Simulation summary

2H-GaAs, substitutional Sb impurity at the As site, 1 in every 24 substituted
functional: r²SCAN+SOC
remark: doubtful: it includes the strain energy of another functional's geometry
substitution energy: 0.7 eV

Mo4S5Se2Te, Cl substituting for Se (site 2 of 2) in a sheet, 1 in 8
functional: r²SCAN+rVV10
remark: doubtful: it includes the strain energy of another functional's geometry
substitution energy: 0.7 eV

Zr3C2S in P63/mmc, neutral Zr vacancy (3-fold site), 48-atom cell
functional: HSE06
electronic DOS in a window of about ±0.4 eV centered on the Fermi energy: 0.171 states/eV per atom

LuSeH in P-6m2
functional: r2SCAN
mean atomic volume: 16 Å³ per atom

ZnInNO(100) surface in Pca2₁, orthorhombic, 14.7 Å thick film
functional: HISS
remark: doubtful: it includes the strain energy of another functional's geometry
surface energy γ: 1.3 J/m2

orthorhombic La₂CoO₄, substitutional S impurity at the O site (6-fold site), 1 in every 16 substituted
functional: vdW-DF2
largest on-site spin moment: 1.966 μ_B

La2TaNbO8 in C2, neutral Ar interstitial, 24-atom cell
functional: HSE06
calculated largest spacing between adjacent energy levels near the Fermi level: 4.927 eV
calculated E_LUMO − E_HOMO: 4.927 eV

NiCu₃(112̄0) surface in R3̄m, rhombohedral, 3.7 Å thick film
functional: PBEsol
largest on-site spin moment: 0.614 μ_B

CsCr5Se8 in C2/m, neutral Se vacancy (site 4 of 4), 28-atom cell
functional: r2SCAN
average nearest-neighbor outward relaxation at the defect site: 0.129 angstrom
displacement d_max of the most displaced host atom: 0.196 angstrom

WC-type NbN in P6̄m2, hexagonal, substitutional Fe impurity at the Nb site, 1 in every 18 substituted
functional: MACE-MPA-0 (machine-learned potential)
substitution energy: 2.6 eV

Zr₃In₂Al in P4/mmm, tetragonal, neutral H interstitial, 24-site supercell
functional: r2SCAN
electronic DOS in a window of about ±0.4 eV centered on the Fermi energy: 0.580 states/eV per atom

Ca₄Ir₂PdPtN₄ in Fmmm, orthorhombic
functional: r2SCAN
electronic DOS in a window of about ±0.4 eV centered on the Fermi energy: 0.332 states/eV per atom
alloy formation enthalpy from the Pmmm parent compounds Ca₂IrPtN₂ and Ca₂IrPdN₂: -1.605 meV atom⁻¹

Ba₂AgZn₇ in P4̄m2, tetragonal, substitutional Cd impurity at the Zn site (site 3 of 5), 1 in every 28 substituted
functional: r2SCAN
⟨d⟩ from the doped site to its 4 NNs: 2.740 angstrom
change in average atomic volume: 0.891 %

UPdIn in P6̄2m, hexagonal, substitutional Ni impurity at the Pd site (next to 6 In and 3 U), 11.1% Ni doping
functional: HSE06
electronic DOS in a window of about ±0.4 eV centered on the Fermi energy: 0.463 states/eV per atom
spin polarization P close to the Fermi level: 12.78 %
total spin magnetic moment of the cell: 20.66 μ_B
largest on-site spin moment: 2.057 μ_B

Gd₆FeBi₂ in P6̄2m, hexagonal, substitutional Sb impurity at the Bi site, 1 in every 6 substituted
functional: r2SCAN
substitution energy: -0.6 eV

NaLi₂MoO₃F₃ in R3, rhombohedral
functional: vdW-DF3-opt1
remark: doubtful
ω_max(Γ) of the simulation cell: 899.8 1/cm

Si₂C(100) surface in I4̄m2, tetragonal, 9.7 Å thick film
functional: LDA
remark: doubtful: the k-mesh, or the interpolation on it, may be too coarse
work function: 4.7 eV

FeCo₃Ga₂(101) surface in P4/mmm, tetragonal, 5.4 Å thick film
functional: PBEsol
magnetic moment: 0.9 Bohr magnetons per atom

Y₆N₅F(010) surface in C2/m, monoclinic, 15.5 Å thick film
functional: optPBE-vdW
work function: 3.2 eV

ScCr2Te4 in C2/m
functional: PBEsol+SOC
calculated E_gap: 0.0 eV

RbIrPoO6 in P312
functional: PBEsol
largest on-site spin moment: 0.869 μ_B

YNiZn₃ in P2₁/m, monoclinic
functional: PBEsol
θD from the mean sound velocity: 266.1 K

Ba3NiGe2O8 in P-3m1, Ga substituting for Ge, 1 in 4
functional: r²SCAN+rVV10
total spin magnetic moment of the cell: 5 μ_B
largest on-site spin moment: 1.997 μ_B

ZrCuAl(112̄0) surface in P6̄m2, hexagonal, 6.3 Å thick film
functional: r²SCAN+SOC
surface energy γ: 2.0 J/m2

La₆SiP₂S₃ in C2/m, monoclinic, neutral Si self-interstitial, 36-site supercell
functional: r2SCAN
electronic DOS in a window of about ±0.4 eV centered on the Fermi energy: 0.367 states/eV per atom

Nb₂AlC MAX phase, substitutional Mo impurity at the Al site, 1 in every 8 substituted
functional: r²SCAN+rVV10
electronic DOS in a window of about ±0.4 eV centered on the Fermi energy: 0.412 states/eV per atom

Zr₅In in Cmmm, orthorhombic
functional: PBEsol
formation energy per atom: -0.2 eV per atom

La2PdSb2 in P63mc, neutral La vacancy (site 1 of 2), 40-atom cell, from the pure elements
functional: HSE06
remark: doubtful: it includes the strain energy of another functional's geometry
E_form: 5.3 eV

ordered Si₀.₅Ge₀.₂₅Sn₀.₂₅ in P3m1, trigonal, neutral missing Ge atom (next to 1 Si and 3 Sn), pure-element reservoirs, 36-atom supercell
functional: r2SCAN
remark: doubtful
E_form: 1.6 eV

Rh₂Pt₇(101̄0) surface in P3̄1m, trigonal, 8.2 Å thick film
functional: HSE06
calculated E_gap: 0.0 eV

Ir₂InO₆ in P3̄1m, trigonal, neutral He interstitial, pure-element reservoirs, 27-atom supercell
functional: r2SCAN
E_form: 1.2 eV

Rb2N3I in P4/mbm, (100) surface, 15.5 Å film
functional: HSE06
average nearest-neighbor distance: 2.236 angstrom
slab thickness between the outermost nuclei: 13.89 angstrom
minimum interatomic distance: 1.160 angstrom